crystal; system; theory; remark; initial-state O 1s binding-energy shift (relative to its element's mean in the defect-free film) [eV]; initial-state O 1s binding-energy shift (relative to the same atom without the defect) [eV]
indium zinc oxide (amorphous, 5 In per 1 Zn); "O atom (bonded to 2 In and 1 Zn; to 3 In and 1 Zn without the defect; 2.89 Å from the defect) at an O vacancy holding two H (charge 0; as two H on metals; the missing O was bonded to 2 In and 1 Zn; nearest metals Zn at 2.0 Å, In at 2.2 Å, In at 2.5 Å, Zn at 2.7 Å and In at 3.5 Å)"; r²SCAN; "not checked against measurements; a learned potential made the glass; includes a lasting rearrangement of the glass; with the core hole its sign may differ"; -0.60; -0.42
amorphous InGaZnO_x (In/Ga/Zn molar ratio 1/4/1); "O atom (bonded to 2 Ga and 1 Zn; 2.67 Å from the defect) at interstitial H (charge -1; as H on metal; nearest metals Ga at 1.6 Å, Ga at 2.1 Å, In at 3.1 Å, Ga at 3.3 Å and Ga at 3.4 Å)"; r²SCAN; "not checked against measurements; a learned potential made the glass; usually not the lowest form at this charge; includes a lasting rearrangement of the glass; without the cell's charged background, about 0.2 eV higher per unit of positive charge; with the core hole its sign may differ"; 0.36; -0.06
amorphous In-Zn oxide (In:Zn = 2:1); "O atom (bonded to 1 In and 2 Zn; 2.89 Å from the defect) at an O vacancy holding one H (charge +1; as H on metal; the missing O was bonded to 3 In and 1 Zn; nearest metals In at 2.1 Å, Zn at 2.4 Å, In at 2.6 Å, In at 2.7 Å and In at 3.0 Å)"; r²SCAN; "not checked against measurements; a learned potential made the glass; includes a lasting rearrangement of the glass; without the cell's charged background, about 0.2 eV higher per unit of positive charge; with the core hole its sign may differ"; 0.18; 0.33
amorphous InGaZnO_x (In/Ga/Zn molar ratio 1/2/1); "O atom (neighbours Ga at 1.75 Å (which has 3 O), Zn at 1.98 Å (4 O), In at 2.25 Å (6 O); 3.41 Å from the defect) at an O vacancy (charge +2; the missing O was bonded to 2 In and 1 Ga; nearest metals Ga at 2.4 Å, In at 2.4 Å, In at 2.4 Å, Zn at 3.0 Å and In at 3.6 Å)"; r²SCAN; "not checked against measurements; a learned potential made the glass; without the cell's charged background, about 0.2 eV higher per unit of positive charge; with the core hole its sign may differ"; 0.60; 0.75
indium gallium oxide (amorphous, 2 In per 1 Ga); "O atom (bonded to 3 In; 2.56 Å from the defect) at an O vacancy with one H 4.3 Å away (charge -1; as H on metal; the missing O was bonded to 2 In and 1 Ga; the metals nearest to the vacant site are In at 1.8 Å, In at 2.0 Å, In at 2.2 Å, In at 2.3 Å and In at 3.8 Å)"; r²SCAN; "not checked against measurements; a learned potential made the glass; it may ionize in a larger cell; metals trap two of the electrons, and in HSE06 such forms are almost never as stable as charge +1; without the cell's charged background, about 0.2 eV higher per unit of positive charge; with the core hole its sign may differ"; 0.01; 0.10
indium gallium oxide (amorphous, 3 In per 1 Ga); "O atom (bonded to 3 In and 1 Ga; to 2 In and 1 Ga without the defect; 3.97 Å from the defect) at interstitial H (charge -1; as H on metal; nearest metals In at 1.8 Å, Ga at 2.1 Å, In at 2.7 Å, In at 2.9 Å and In at 3.3 Å)"; r²SCAN; "not checked against measurements; a learned potential made the glass; usually not the lowest form at this charge; without the cell's charged background, about 0.2 eV higher per unit of positive charge; with the core hole its sign may differ"; -0.28; -0.24
amorphous InGaZnO_x (In/Ga/Zn molar ratio 5/1/6); "O atom (bonded to 4 Zn; 3.28 Å from the defect) at interstitial H (charge -1; as H on metal; nearest metals Zn at 1.7 Å, Zn at 1.8 Å, Zn at 2.9 Å, Zn at 2.9 Å and In at 3.1 Å)"; r²SCAN; "not checked against measurements; a learned potential made the glass; usually not the lowest form at this charge; without the cell's charged background, about 0.2 eV higher per unit of positive charge; with the core hole its sign may differ"; -0.02; -0.09
gallium zinc oxide (amorphous, 5 Ga per 1 Zn); "O atom (bonded to 3 Ga; 2.81 Å from the defect) at an O vacancy (charge +2; the missing O was bonded to 3 Ga; nearest metals Ga at 1.7 Å, Ga at 2.4 Å, Ga at 2.7 Å, Ga at 2.9 Å and Ga at 3.2 Å)"; r²SCAN; "not checked against measurements; a learned potential made the glass; without the cell's charged background, about 0.2 eV higher per unit of positive charge; with the core hole its sign may differ"; 0.06; 0.23
amorphous Ga2O3; "O atom (bonded to 3 Ga; 2.92 Å from the defect) (the higher in shift of 2 such) at an O vacancy holding two H (charge +2; as one H on metal and a hydroxyl; the missing O was bonded to 3 Ga; nearest metals Ga at 1.8 Å, Ga at 1.9 Å, Ga at 2.3 Å, Ga at 3.0 Å and Ga at 3.7 Å)"; r²SCAN; "not checked against measurements; a learned potential made the glass; without the cell's charged background, about 0.2 eV higher per unit of positive charge; with the core hole its sign may differ"; 0.80; 0.21
gallium zinc oxide (amorphous, 2 Ga per 1 Zn); "O atom (bonded to 2 Ga and 1 Zn; to 3 Ga and 1 Zn without the defect; 3.01 Å from the defect) at interstitial H (charge +1; as a hydroxyl; nearest metals Zn at 2.4 Å, Zn at 2.5 Å, Ga at 2.6 Å, Zn at 2.7 Å and Ga at 3.0 Å)"; r²SCAN; "not checked against measurements; a learned potential made the glass; includes a lasting rearrangement of the glass; without the cell's charged background, about 0.2 eV higher per unit of positive charge; with the core hole its sign may differ"; -0.04; -0.48
amorphous InGaZnO_x (In/Ga/Zn molar ratio 3/2/1); "O atom (bonded to 2 In and 1 Ga; 3.00 Å from the defect) at an O vacancy holding one H (charge -1; as H on metal; the missing O was bonded to 2 In and 1 Ga; nearest metals In at 1.9 Å, In at 2.1 Å, Ga at 2.4 Å, Ga at 3.3 Å and Ga at 3.4 Å)"; r²SCAN; "not checked against measurements; a learned potential made the glass; it may ionize in a larger cell; metals trap two of the electrons, and in HSE06 such forms are almost never as stable as charge +1; without the cell's charged background, about 0.2 eV higher per unit of positive charge; with the core hole its sign may differ"; -0.48; -0.33
amorphous InGaZnO_x (In/Ga/Zn molar ratio 1/3/2); "O atom (neighbours Ga at 1.88 Å (which has 4 O), Zn at 1.99 Å (4 O), Zn at 2.08 Å (5 O), Zn at 2.20 Å (4 O); 2.79 Å from the defect) at an O vacancy (charge 0; the missing O was bonded to 2 In and 2 Zn; nearest metals Zn at 1.4 Å, In at 1.8 Å, Zn at 2.3 Å, In at 3.1 Å and Zn at 3.2 Å)"; r²SCAN; "not checked against measurements; a learned potential made the glass; with the core hole its sign may differ"; 0.43; 0.47
amorphous In-Ga-Zn oxide (In:Ga:Zn = 2:1:2); "O atom (bonded to 1 Ga and 3 Zn; 3.47 Å from the defect) at an O vacancy holding two H (charge +2; as one H on metal and a hydroxyl; the missing O was bonded to 2 In and 1 Zn; nearest metals In at 1.8 Å, Zn at 2.5 Å, Zn at 2.7 Å, In at 2.8 Å and Zn at 3.2 Å)"; r²SCAN; "not checked against measurements; a learned potential made the glass; the structure isn't a minimum in HSE06; includes a lasting rearrangement of the glass; without the cell's charged background, about 0.2 eV higher per unit of positive charge; with the core hole its sign may differ"; 0.32; -0.16
indium zinc oxide (amorphous, 1 In per 5 Zn); "O atom (bonded to 4 Zn; 3.55 Å from the defect) at an O vacancy holding one H (charge +1; as H on metal; the missing O was bonded to 1 In and 3 Zn; nearest metals Zn at 2.0 Å, Zn at 2.2 Å, In at 2.6 Å, Zn at 2.7 Å and Zn at 3.2 Å)"; r²SCAN; "not checked against measurements; a learned potential made the glass; without the cell's charged background, about 0.2 eV higher per unit of positive charge; with the core hole its sign may differ"; 0.10; 0.08
amorphous In-Zn oxide (In:Zn = 1:2); "O atom (bonded to 1 In and 3 Zn; 2.78 Å from the defect) at interstitial H (charge -1; as H on metal; nearest metals In at 1.8 Å, Zn at 1.9 Å, Zn at 2.1 Å, In at 2.9 Å and In at 2.9 Å)"; r²SCAN; "not checked against measurements; a learned potential made the glass; usually not the lowest form at this charge; without the cell's charged background, about 0.2 eV higher per unit of positive charge; with the core hole its sign may differ"; 0.09; -0.18
amorphous In-Ga oxide (In:Ga = 1:5); "O atom (bonded to 2 In and 2 Ga; 3.15 Å from the defect) at interstitial H (charge -1; as a hydroxyl; nearest metals In at 2.5 Å, Ga at 2.6 Å, Ga at 2.6 Å, In at 3.0 Å and Ga at 3.2 Å)"; r²SCAN; "not checked against measurements; a learned potential made the glass; metals trap two of the electrons, and in HSE06 such forms are almost never as stable as charge +1; without the cell's charged background, about 0.2 eV higher per unit of positive charge; with the core hole its sign may differ"; 0.66; 0.17